DFT results

Q: What does ωB97M-V//ωB97X-D3(BJ) give for the gas-phase dissociation SnF4(PH3)⁺ (in loosely held pieces) → SnF3(PH3)⁺ + F (remark: not checked against measurements)?
A: The E_diss at 0 K is 2.41 eV.

Q: What does ωB97X-D3(BJ) give for gaseous Ti(OEt)2 (name: diethoxotitanium)?
A: The zero-point energy is 3.830 eV.

Task: estimate the rev-vdW-DF2 result for SiH4 adsorbed on Co/Si-terminated CoSi(100) precovered with 8.5 Cl per nm² (1.17 nm² cell) (remark: the surface itself rearranges).
Answer: intra-adsorbate Si–H bond length 1.49 angstrom

Q: What does HSE06 on r2SCAN+rVV10 geometries give for polar orthorhombic (Pca21) Hf0.5Zr0.5O2 with Sc on 6.25% of the cation sites and compensating vacancies on 1.56% of the O sites ((111) thin film, in-plane biaxial strain -2%, one Hf15Zr15Sc2O63 quasirandom supercell, homogeneous ferroelectric switching with the path passing through the tetragonal polymorph)?
A: The calculated energy gap (at the transition state) is 5.50 eV.

Q: What does HSE06 on r2SCAN+rVV10 geometries give for tetragonal (P42/nmc) Hf0.5Zr0.5O2:Ba with Ba at a cation-site fraction of 3.12% and compensating V_O at an O-site fraction of 1.56% (+1% biaxial strain relative to the polar phase's (111) plane, lowest-energy orientation for this phase, one Zr16Hf15BaO63 SQS cell) (remark: not checked against measurements; the tetragonal cell is distorted, and is tetragonal only on average)?
A: The calculated energy gap (counting any defect levels) is 5.38 eV.

Task: estimate the PBE0-D3(BJ)//ωB97X-D3(BJ) result for the gas-phase ion-pair formation e⁻ + Ta(O)H2 → Ta(O)H⁺ + H⁻ + e⁻ (remark: not checked against measurements; a ground state's spin is unsure).
Answer: thermochemical onset at 0 K 10.38 eV

Q: What does r2SCAN meta-GGA give for an O atom (neighbours Ga at 1.84 Å (which has 3 O), Zn at 2.01 Å (4 O), In at 2.23 Å (5 O), Ga at 2.31 Å (5 O); 2.82 Å from the defect) at an O vacancy (charge +1; the missing O was bonded to 2 Ga and 1 Zn; nearest metals Ga at 1.6 Å, Ga at 1.9 Å, Zn at 2.1 Å, Zn at 3.0 Å and In at 3.2 Å) in amorphous mixed oxide of indium, gallium and zinc in the atomic proportions 2:1:2 (remark: not checked against measurements; a learned potential made the glass; this form is never the stable one in HSE06)?
A: The ¹⁷O Fermi contact term is -38.9 MHz, the smallest-magnitude principal value of the ¹⁷O hyperfine tensor is -28.8 MHz, the intermediate-magnitude principal component of the oxygen-17 hyperfine interaction is -29.0 MHz and the principal value of A(¹⁷O) with the largest magnitude is -58.9 MHz.

Q: What does r2SCAN on HSE06 geometries give for a N substitutional on O (NO) in monoclinic hafnium oxide in P2_1/c, No. 14 (charge +2, spin 1/2, on the O site with 3 Hf at a mean 2.08 Å, about C1 symmetry, nucleus: N with 1 O at 1.39 Å and 2 Hf at 2.14 to 2.24 Å, part of the defect and with the most spin) (remark: in a test radical the isotropic part was over 25% off the all-electron value)?
A: The ¹⁴N isotropic hyperfine coupling constant is 59.0 MHz and the axial part b of the ¹⁴N hyperfine interaction (A∥ = a_iso + 2b) is 40.6 MHz.

Q: What does ωB97M-V//ωB97X-D3(BJ) give for the gas-phase dissociative electron attachment e⁻ + Ti(iPr)Cl3 → Ti(iPr)Cl2 + Cl⁻ (remark: not checked against measurements)?
A: The thermochemical onset at 0 K is 0.54 eV.

Q: What does a collision-limit estimate on CCSD(T)//PBE0-D3(BJ) give for the gas-phase reaction Mo(CO)5(NMe3) → Mo(CO)4(NMe3) + CO (remark: not checked against measurements)?
A: The upper bound on log10(k∞/s⁻¹) at 200 °C is 2.2, the upper bound on log10(k∞/s⁻¹) at 300 °C is 5.0 and the upper bound on log10(k∞/s⁻¹) at 400 °C is 6.8.

Task: estimate the r2SCAN+rVV10 result for Pca2₁ ZrO2 with In on 6.25% and Ta on 6.25% of the cation sites (cell relaxed to zero stress, single Zr28In2Ta2O64 SQS, all units switched together through Pbcm, oxygen penetrating the cation planes).
Answer: volume per cation site (TS) 33.00 Å3 and calculated energy gap (at the transition state) 4.25 eV

Q: What does r2SCAN on r2SCAN+rVV10 geometries give for a surface O atom (bonded to 5 Mg; level with the surface's top heavy atom; one of 16 alike) of bare MgO (100) substrate?
A: The ground-state partial charge on O from Bader analysis is -1.67 e and the Bader charge of O with the core hole (hole charge included) is -0.93 e.

Q: What does ωB97M-V//ωB97X-D3(BJ) give for gaseous Fe(CO)3(NMe3) (name: tricarbonyl(trimethylamine)iron)?
A: The ground-state spin multiplicity (2S + 1) is 3.

Q: What does scalar-relativistic r2SCAN give for a free pair of neutral lutetium and osmium atoms (best candidate found for the electronic ground state)?
A: The energy of the HOMO with the atoms 0.45 Å apart is -3.37 eV, the energy of the HOMO with the atoms 0.5 Å apart is -2.95 eV, the energy of the HOMO with the atoms 0.6 Å apart is -1.79 eV, the energy of the HOMO with the atoms 0.7 Å apart is -1.91 eV, the energy of the HOMO with the atoms 0.8 Å apart is -2.34 eV and the energy of the HOMO with the atoms 0.9 Å apart is -2.60 eV.

Q: What does B2GP-PLYP-D3(BJ)//ωB97X-D3(BJ) give for the gas-phase dissociative ionization e⁻ + Ru(EtCp)Me(CO) → Ru(EtCp)Me + CO⁺ + 2 e⁻ (remark: not checked against measurements)?
A: The thermochemical onset at 0 K is 16.16 eV.

Task: estimate the CCSD(T)//ωB97X-D3(BJ) result for cleavage of the MoCl(NH2)–Cl bond in gas-phase MoCl2(NH2) (remark: not checked against measurements).
Answer: dissociation energy at 0 K 4.16 eV